Relaxed structures from a DFT study of Zr on W's site at the 1/2⟨111⟩ 71° mixed dislocation in W (Im-3m)

They can include metastable forms and reference structures, such as a clean host or a free molecule. Learned potentials proposed many of the starting structures, and made any amorphous part.

The defect in the dipole's cell (W608Zr), relaxed in PBEsol with the first 417 atoms held:
609
Lattice="37.532 0 -0.4553 1.2473 31.2353 0.4388 0 0 8.1959" pbc="T T T"
W 36.922 8.81 -0.157
W 33.022 10.916 -0.154
W 36.726 13.341 -0.213
W 37.208 4.397 -0.07
W 25.363 6.362 -0.116
W 33.159 6.452 -0.11
W 17.566 6.561 -0.118
W 29.231 8.595 -0.12
W 21.526 8.669 -0.101
W 25.385 10.83 -0.106
W 17.797 11.057 -0.054
W 29.192 13.066 -0.135
W 21.614 13.177 -0.065
W 37.399 0.061 0.01
W 13.908 8.953 -0.039
W 6.756 9.249 0.12
W 10.371 11.446 0.058
W 6.653 13.708 0.131
W 2.994 11.273 0.212
W 3.523 6.744 0.343
W 3.838 2.419 0.469
W 7.911 0.322 0.568
W 7.907 4.784 0.565
W 15.943 0.062 0.672
W 11.978 2.424 0.666
W 35.546 11.012 0.735
W 35.432 15.554 0.689
W 16.131 4.413 0.751
W 27.957 6.356 0.797
W 20.171 6.474 0.792
W 35.771 6.537 0.798
W 12.288 6.76 0.789
W 24.091 8.611 0.802
W 31.803 8.641 0.783
W 16.423 8.842 0.838
W 27.934 10.818 0.79
W 20.313 10.959 0.836
W 24.13 13.098 0.822
W 31.718 13.124 0.751
W 27.919 15.289 0.785
W 35.968 2.169 0.872
W 12.826 11.303 0.92
W 16.62 13.393 0.892
W 20.399 15.504 0.876
W 16.709 17.959 0.935
W 9.076 9.259 1.008
W 9.16 13.718 0.997
W 12.926 15.843 0.955
W 9.161 18.182 1.005
W 5.337 20.39 1.029
W 12.977 20.359 0.983
W 1.452 22.523 1.033
W 16.852 22.491 0.982
W 9.16 22.655 1.008
W 13.052 24.835 1.013
W 5.264 24.85 1.003
W 9.16 27.111 1.008
W 5.193 29.272 0.968
W 13.122 29.267 1.047
W 5.451 11.428 1.072
W 1.678 13.475 1.123
W 5.385 15.907 1.051
W 1.591 18.018 1.079
W 1.912 8.925 1.174
W 2.36 4.516 1.311
W 6.277 6.861 1.318
W 2.561 0.18 1.399
W 6.558 2.53 1.437
W 10.575 0.283 1.526
W 37.806 20.226 1.523
W 14.682 2.297 1.61
W 10.719 4.663 1.593
W 34.229 13.221 1.635
W 37.92 15.684 1.569
W 18.784 4.309 1.671
W 34.549 4.293 1.742
W 22.768 6.404 1.702
W 30.556 6.389 1.712
W 14.949 6.658 1.708
W 26.66 8.584 1.707
W 18.968 8.748 1.732
W 34.368 8.715 1.682
W 30.483 10.849 1.685
W 22.843 10.88 1.731
W 26.659 13.057 1.709
W 30.436 15.331 1.663
W 11.452 9.096 1.848
W 15.3 11.17 1.795
W 19.111 13.28 1.779
W 22.894 15.396 1.759
W 15.421 15.735 1.838
W 19.2 17.846 1.822
W 7.911 11.514 1.931
W 11.654 13.638 1.864
W 7.902 15.95 1.929
W 11.69 18.141 1.892
W 15.507 20.279 1.878
W 7.886 20.421 1.924
W 4.017 22.598 1.932
W 11.729 22.629 1.912
W 15.649 24.765 1.923
W 7.863 24.883 1.917
W 3.912 27.032 1.891
W 11.777 27.084 1.933
W 7.839 29.327 1.903
W 4.376 9.074 2.019
W 4.16 13.613 1.998
W 4.102 18.114 1.963
W 15.78 29.173 1.978
W 0.517 11.131 2.072
W 0.861 6.637 2.158
W 5.245 0.282 2.342
W 1.129 2.289 2.257
W 5.096 4.655 2.27
W 9.261 2.533 2.429
W 13.256 0.18 2.469
W 17.369 2.176 2.541
W 9.531 6.867 2.54
W 36.726 13.341 2.519
W 32.94 15.429 2.542
W 36.627 17.897 2.471
W 13.451 4.529 2.555
W 25.363 6.362 2.616
W 33.159 6.452 2.622
W 17.566 6.561 2.614
W 29.231 8.595 2.612
W 21.526 8.669 2.631
W 36.922 8.81 2.575
W 25.385 10.83 2.626
W 33.022 10.916 2.578
W 29.192 13.066 2.597
W 25.4 15.314 2.639
W 37.399 0.061 2.742
W 37.208 4.397 2.662
W 13.908 8.953 2.693
W 17.797 11.057 2.678
W 21.614 13.177 2.667
W 14.137 13.515 2.74
W 17.91 15.619 2.723
W 10.371 11.446 2.79
W 10.42 15.925 2.807
W 14.206 18.062 2.78
W 6.628 18.173 2.849
W 18.023 20.182 2.768
W 10.435 20.409 2.82
W 6.588 22.644 2.835
W 14.294 22.57 2.815
W 2.66 24.786 2.824
W 10.456 24.877 2.831
W 6.541 27.09 2.815
W 2.529 29.18 2.769
W 10.478 29.326 2.844
W 6.756 9.249 2.852
W 2.994 11.273 2.944
W 6.653 13.708 2.863
W 2.88 15.809 2.904
W 2.798 20.323 2.869
W 14.401 27.02 2.856
W 3.523 6.744 3.075
W 3.838 2.419 3.201
W 7.911 0.322 3.3
W 7.907 4.784 3.297
W 15.943 0.062 3.404
W 11.978 2.424 3.398
W 35.432 15.554 3.421
W 16.131 4.413 3.483
W 27.957 6.356 3.529
W 20.171 6.474 3.524
W 35.771 6.537 3.53
W 12.288 6.76 3.521
W 24.091 8.611 3.534
W 31.803 8.641 3.515
W 27.934 10.818 3.522
W 35.546 11.012 3.467
W 31.718 13.124 3.483
W 27.919 15.289 3.517
W 35.968 2.169 3.604
W 16.423 8.842 3.57
W 20.313 10.959 3.568
W 24.13 13.098 3.554
W 16.62 13.393 3.624
W 20.399 15.504 3.608
W 9.076 9.259 3.741
W 12.826 11.303 3.652
W 9.16 13.718 3.729
W 12.926 15.843 3.687
W 16.709 17.959 3.667
W 9.161 18.182 3.737
W 12.977 20.359 3.715
W 16.852 22.491 3.714
W 9.16 22.655 3.74
W 13.052 24.835 3.745
W 5.264 24.85 3.735
W 9.16 27.111 3.74
W 5.193 29.272 3.7
W 5.451 11.428 3.804
W 5.385 15.907 3.783
W 1.591 18.018 3.811
W 5.337 20.39 3.761
W 1.452 22.523 3.765
W 13.122 29.267 3.779
W 1.912 8.925 3.906
W 1.678 13.475 3.855
W 2.36 4.516 4.043
W 6.277 6.861 4.05
W 2.561 0.18 4.131
W 6.558 2.53 4.169
W 10.576 0.283 4.258
W 14.682 2.297 4.342
W 10.719 4.663 4.325
W 37.92 15.684 4.301
W 37.806 20.226 4.255
W 18.784 4.309 4.403
W 22.768 6.404 4.434
W 30.556 6.389 4.444
W 14.949 6.658 4.44
W 26.66 8.584 4.439
W 34.368 8.715 4.414
W 30.483 10.849 4.417
W 26.659 13.057 4.441
W 34.229 13.221 4.367
W 30.436 15.331 4.395
W 34.549 4.293 4.474
W 18.968 8.748 4.464
W 22.843 10.88 4.463
W 15.3 11.17 4.526
W 19.111 13.28 4.511
W 22.894 15.396 4.491
W 11.452 9.096 4.58
W 11.655 13.638 4.596
W 15.421 15.735 4.57
W 19.2 17.846 4.554
W 11.69 18.141 4.624
W 15.507 20.279 4.61
W 11.729 22.629 4.644
W 7.863 24.883 4.649
W 3.912 27.032 4.623
W 7.839 29.327 4.635
W 7.911 11.514 4.663
W 4.16 13.613 4.73
W 7.902 15.95 4.661
W 4.102 18.114 4.695
W 7.886 20.421 4.656
W 4.017 22.598 4.664
W 15.649 24.765 4.655
W 11.777 27.084 4.665
W 15.78 29.173 4.71
W 4.376 9.074 4.751
W 0.517 11.131 4.804
W 0.861 6.637 4.89
W 1.129 2.289 4.989
W 5.096 4.655 5.002
W 5.245 0.282 5.074
W 13.256 0.18 5.201
W 9.261 2.533 5.161
W 36.627 17.897 5.203
W 17.369 2.176 5.273
W 13.451 4.529 5.287
W 25.363 6.362 5.348
W 17.566 6.561 5.346
W 9.53 6.866 5.272
W 29.231 8.595 5.344
W 36.922 8.81 5.307
W 33.022 10.916 5.31
W 29.192 13.066 5.329
W 36.726 13.341 5.251
W 32.94 15.429 5.274
W 37.207 4.397 5.394
W 33.159 6.452 5.354
W 21.526 8.669 5.363
W 13.908 8.953 5.425
W 25.385 10.83 5.358
W 17.797 11.057 5.41
W 21.614 13.177 5.399
W 25.4 15.314 5.371
W 37.399 0.061 5.474
W 10.371 11.446 5.522
W 14.137 13.515 5.472
W 17.91 15.619 5.455
W 10.42 15.925 5.539
W 14.206 18.062 5.511
W 18.023 20.182 5.5
W 14.294 22.57 5.547
W 6.541 27.09 5.547
W 2.529 29.18 5.501
W 6.756 9.249 5.584
W 6.653 13.708 5.595
W 2.88 15.809 5.636
W 6.628 18.173 5.581
W 2.798 20.323 5.601
W 10.435 20.409 5.552
W 6.588 22.644 5.567
W 2.66 24.786 5.556
W 10.456 24.877 5.563
W 14.401 27.02 5.588
W 10.478 29.326 5.576
W 2.994 11.273 5.676
W 3.523 6.744 5.807
W 3.838 2.419 5.933
W 7.911 0.322 6.032
W 7.907 4.784 6.029
W 15.943 0.062 6.136
W 11.978 2.424 6.13
W 16.131 4.413 6.215
W 31.803 8.641 6.246
W 35.546 11.012 6.199
W 31.718 13.124 6.215
W 27.919 15.289 6.249
W 35.432 15.554 6.153
W 35.968 2.169 6.336
W 27.957 6.356 6.261
W 20.171 6.474 6.256
W 35.771 6.537 6.262
W 12.288 6.76 6.253
W 24.091 8.611 6.266
W 16.423 8.842 6.302
W 27.934 10.818 6.254
W 20.313 10.959 6.3
W 24.13 13.098 6.286
W 20.399 15.504 6.34
W 12.826 11.303 6.384
W 16.62 13.393 6.356
W 12.926 15.843 6.419
W 16.709 17.959 6.399
W 12.977 20.359 6.447
W 16.852 22.491 6.446
W 5.193 29.272 6.432
W 9.076 9.26 6.472
W 5.451 11.428 6.536
W 9.16 13.718 6.46
W 5.385 15.907 6.515
W 1.591 18.018 6.543
W 9.161 18.182 6.469
W 5.337 20.39 6.493
W 1.452 22.523 6.497
W 9.16 22.655 6.472
W 13.052 24.835 6.477
W 5.264 24.85 6.467
W 9.16 27.111 6.472
W 13.122 29.267 6.511
W 1.912 8.925 6.638
W 1.678 13.475 6.587
W 2.36 4.516 6.775
W 6.277 6.861 6.782
W 2.561 0.18 6.863
W 6.558 2.53 6.901
W 10.575 0.283 6.99
W 37.92 15.684 7.033
W 37.806 20.226 6.987
W 14.682 2.297 7.074
W 18.784 4.309 7.135
W 10.719 4.663 7.057
W 34.368 8.715 7.146
W 30.483 10.849 7.149
W 34.229 13.221 7.099
W 30.436 15.331 7.127
W 34.549 4.293 7.206
W 22.768 6.404 7.166
W 30.556 6.389 7.176
W 14.949 6.658 7.172
W 26.66 8.584 7.171
W 18.968 8.748 7.196
W 22.843 10.88 7.195
W 26.659 13.057 7.173
W 19.111 13.28 7.243
W 22.894 15.396 7.223
W 11.452 9.096 7.312
W 15.3 11.17 7.259
W 11.654 13.638 7.328
W 15.421 15.735 7.302
W 19.2 17.846 7.286
W 15.507 20.279 7.342
W 7.911 11.514 7.395
W 7.902 15.95 7.393
W 4.102 18.114 7.427
W 11.69 18.141 7.356
W 7.886 20.421 7.388
W 4.017 22.598 7.396
W 11.729 22.629 7.376
W 15.649 24.765 7.387
W 7.863 24.883 7.381
W 3.912 27.032 7.355
W 11.777 27.084 7.397
W 15.78 29.173 7.442
W 7.839 29.327 7.367
W 4.376 9.074 7.483
W 0.517 11.131 7.536
W 4.16 13.613 7.462
W 0.861 6.637 7.622
W 1.129 2.289 7.721
W 5.096 4.655 7.734
W 5.245 0.282 7.806
W 13.256 0.18 7.933
W 9.261 2.532 7.893
W 36.627 17.897 7.935
W 17.369 2.176 8.005
W 13.451 4.529 8.019
W 9.531 6.866 8.004
W 32.94 15.429 8.006
W 25.4 15.314 8.103
W 14.137 13.515 8.204
W 17.91 15.619 8.187
W 14.206 18.062 8.244
W 18.023 20.182 8.232
W 2.529 29.18 8.234
W 10.42 15.925 8.271
W 6.628 18.173 8.313
W 2.798 20.323 8.333
W 10.435 20.409 8.284
W 6.588 22.644 8.299
W 14.294 22.57 8.279
W 2.66 24.786 8.288
W 10.456 24.877 8.295
W 14.401 27.02 8.32
W 6.541 27.09 8.279
W 10.478 29.326 8.308
W 2.88 15.809 8.368
W 25.342 1.909 -0.132
W 33.291 2.061 -0.054
W 29.278 4.148 -0.1
W 21.42 4.22 -0.143
W 26.1 24.293 0.159
W 22.339 26.716 0.156
W 22.559 31.063 0.241
W 26.534 28.72 0.292
W 30.58 30.956 0.379
W 30.775 26.588 0.463
W 34.702 28.956 0.46
W 35.306 20.106 0.641
W 34.978 24.602 0.558
W 20.039 2.068 0.734
W 31.662 17.625 0.715
W 31.454 22.162 0.686
W 27.98 1.908 0.812
W 24.044 4.155 0.78
W 31.906 4.207 0.823
W 27.911 19.722 0.783
W 24.165 17.6 0.85
W 20.517 20.068 0.92
W 24.362 22.143 0.877
W 20.85 24.58 1.004
W 1.275 26.946 0.972
W 17.033 26.931 1.043
W 25.06 26.576 1.112
W 21.126 28.949 1.101
W 25.242 30.952 1.181
W 29.273 28.702 1.287
W 33.264 31.063 1.319
W 29.629 24.368 1.421
W 33.478 26.727 1.409
W 37.388 29.073 1.388
W 33.919 22.311 1.537
W 37.587 24.701 1.461
W 34.143 17.762 1.59
W 30.373 19.81 1.64
W 22.697 1.973 1.664
W 30.627 1.968 1.748
W 26.66 4.126 1.706
W 26.66 17.521 1.717
W 26.746 21.968 1.711
W 22.99 19.933 1.796
W 19.392 22.395 1.876
W 23.482 24.476 1.927
W 19.676 26.829 1.961
W 23.823 28.819 2.043
W 19.874 31.181 2.041
W 27.911 30.912 2.148
W 27.915 26.437 2.204
W 36.155 26.845 2.332
W 31.999 28.829 2.256
W 35.956 31.18 2.251
W 36.436 22.427 2.416
W 32.329 24.488 2.38
W 32.83 19.964 2.499
W 25.341 1.91 2.599
W 29.278 4.149 2.632
W 21.42 4.22 2.589
W 29.168 17.53 2.582
W 29.07 21.988 2.591
W 33.291 2.061 2.678
W 21.683 17.723 2.706
W 25.446 19.792 2.658
W 21.903 22.283 2.756
W 18.247 24.678 2.831
W 26.229 24.358 2.886
W 22.345 26.714 2.887
W 18.446 29.066 2.903
W 26.547 28.704 3.013
W 22.559 31.064 2.971
W 30.578 30.955 3.11
W 30.756 26.586 3.19
W 34.701 28.955 3.191
W 34.977 24.601 3.288
W 31.661 17.625 3.447
W 35.307 20.105 3.373
W 31.454 22.164 3.419
W 27.981 1.908 3.545
W 20.039 2.069 3.467
W 24.044 4.155 3.513
W 27.91 19.723 3.515
W 31.906 4.207 3.556
W 24.166 17.6 3.583
W 24.362 22.144 3.606
W 20.517 20.067 3.652
W 20.852 24.58 3.737
W 1.275 26.946 3.704
W 25.067 26.579 3.836
W 17.032 26.931 3.775
W 21.127 28.949 3.833
W 25.24 30.955 3.913
W 29.272 28.706 4.011
W 29.597 24.364 4.144
W 33.482 26.726 4.138
W 37.389 29.073 4.12
W 33.264 31.064 4.052
W 37.588 24.701 4.193
W 34.143 17.762 4.322
W 33.919 22.31 4.269
W 22.697 1.973 4.396
W 26.66 4.126 4.438
W 26.66 17.521 4.449
W 30.374 19.809 4.371
W 26.743 21.978 4.439
W 30.627 1.968 4.48
W 22.991 19.935 4.529
W 19.393 22.395 4.608
W 23.498 24.473 4.646
W 19.678 26.83 4.692
W 27.907 26.437 4.823
W 23.823 28.824 4.769
W 19.874 31.18 4.772
W 27.906 30.912 4.875
W 32 28.824 4.981
W 35.956 31.181 4.983
W 36.436 22.427 5.147
W 32.344 24.492 5.1
W 36.157 26.844 5.063
W 32.832 19.962 5.232
W 25.341 1.91 5.332
W 21.42 4.22 5.321
W 29.168 17.53 5.314
W 29.066 21.978 5.319
W 33.291 2.061 5.411
W 29.278 4.148 5.364
W 21.683 17.724 5.438
W 25.447 19.794 5.389
W 21.902 22.284 5.488
W 26.198 24.362 5.608
W 18.248 24.678 5.563
W 22.35 26.715 5.616
W 18.446 29.066 5.636
W 26.547 28.701 5.737
W 22.559 31.064 5.704
W 30.577 30.952 5.842
W 30.763 26.584 5.914
W 34.703 28.956 5.923
W 34.979 24.601 6.021
W 35.307 20.105 6.105
W 31.454 22.162 6.148
W 20.039 2.068 6.199
W 24.044 4.154 6.244
W 31.662 17.625 6.179
W 27.909 19.722 6.247
W 27.98 1.907 6.276
W 31.907 4.208 6.288
W 24.165 17.601 6.315
W 24.361 22.143 6.34
W 20.518 20.068 6.384
W 1.274 26.946 6.437
W 20.852 24.581 6.466
W 17.032 26.931 6.507
W 25.047 26.581 6.563
W 21.126 28.949 6.564
W 25.239 30.957 6.645
W 29.285 28.722 6.732
W 33.264 31.063 6.783
W 29.725 24.301 6.87
W 37.588 24.701 6.925
W 33.488 26.728 6.869
W 37.389 29.073 6.852
W 33.919 22.311 7
W 22.698 1.971 7.129
W 34.143 17.762 7.055
W 30.373 19.811 7.104
W 30.626 1.966 7.212
W 26.66 4.126 7.17
W 26.66 17.521 7.181
W 26.744 21.972 7.165
W 22.992 19.936 7.261
W 19.392 22.395 7.34
W 23.48 24.477 7.381
W 19.677 26.829 7.424
W 23.822 28.82 7.505
W 19.874 31.18 7.504
Zr 27.911 26.388 7.611
W 27.909 30.91 7.609
W 32 28.825 7.716
W 35.956 31.181 7.715
W 32.346 24.492 7.841
W 36.155 26.844 7.796
W 36.437 22.427 7.88
W 29.168 17.53 8.046
W 32.83 19.964 7.963
W 25.448 19.794 8.121
W 29.068 21.983 8.06
W 21.683 17.723 8.169
W 21.902 22.284 8.22
W 18.247 24.678 8.295
W 18.446 29.066 8.367
